Simulation summary

Calculations on the Fe-Rh compound Fe<sub>4</sub>Rh<sub>3</sub> (C2/m, #12) with r²SCAN yield a cell volume per atom of 13.2 Å³ per atom.